First-principles data

## HfF4(100), reaction Hf* + 4 F* + 4 SiI4(g) → Hf vacancy + HfI4(g) + 4 SiFI3(g) at a top Hf atom (originally bonded to 6 F), 1.52 nm² cell
ωB97M-V//r2SCAN+rVV10 results
remark: r2SCAN+rVV10 missed its lab check on which materials etch
overall reaction energy per atom removed: 2.75 eV

## fluorinated α-Al₂O₃(0001), θ(F) = 10.2 nm⁻², reaction Al* + 3 F* + Ga(NMe2)3(g) → Al vacancy + AlF2(NMe2)(g) + GaF(NMe2)2(g) at a top Al atom (originally bonded to 3 F and 3 O), in a rebuilt form of the surface, 1.37 nm² cell
r2SCAN+rVV10 results
remark: this method missed its lab check on which materials etch; the starting site has a lower form; the surface has many rebuilt forms, and lower ones may exist
overall reaction energy per atom removed: 4.88 eV

## In₂O₃ (bulk) (Ia-3), etch reaction 1/2 In2O3(s) + 3 HCl(g) + NH3(g) → InCl3(NH3)(g) + 1.5 H2O(g)
ωB97M-V//r2SCAN+rVV10 results
remark: only r2SCAN+rVV10 has a lab check's verdict; the last uptake includes an O atom's return to its site
overall reaction energy per atom removed: -1.47 eV

## amorphous HfO2 with 6.7 F per nm², reaction Hf* + 4 F* + 2 Al(CH3)3(g) → Hf vacancy + HfF2(CH3)2(g) + 2 AlF(CH3)2(g) at a top Hf atom (originally bonded to 5 F and 1 O), 1.19 nm² cell
HSE06-D3(BJ)//r2SCAN+rVV10 results
remark: r2SCAN+rVV10 missed its lab check on which materials etch; one patch of a glass that a learned potential made; the surface is metastable, as it has a lower form
overall reaction energy per atom removed: 4.35 eV

## LaF₃ (bulk) (P-3c1), etch reaction LaF3(s) + H(Me2amd)(g) → LaF2(Me2amd)(g) + HF(g) (Me2amd = N,N'-dimethylacetamidinate)
RPBE//r2SCAN+rVV10 results
remark: only r2SCAN+rVV10 has a lab check's verdict
overall reaction energy per atom removed: 2.93 eV

## (100) HfF₄ surface, reaction Hf* + 4 F* + 3 CH3SH(g) → Hf vacancy + HfF(SCH3)3(g) + 3 HF(g) at a top Hf atom (originally bonded to 6 F), 1.52 nm² cell
HSE06-D3(BJ)//r2SCAN+rVV10 results
remark: r2SCAN+rVV10 missed its lab check on which materials etch
overall reaction energy per atom removed: 5.69 eV

## (100) face of ZnCl₂ in the δ phase, reaction Zn* + 2 Cl* + HCOOH(g) → Zn vacancy + ZnCl(HCOO)(g) + HCl(g) at a top Zn atom (originally bonded to 4 Cl), 1.82 nm² cell
r2SCAN+rVV10 results
remark: this method missed its lab check on which materials etch
overall reaction energy per atom removed: 3.03 eV

## elemental Co in bulk form (P63/mmc), etch reaction Co(s) + 2 HCl(g) + NH3(g) → CoCl2(NH3)(g) + H2(g)
rev-vdW-DF2//r2SCAN+rVV10 results
remark: only r2SCAN+rVV10 has a lab check's verdict
overall reaction energy per atom removed: 0.36 eV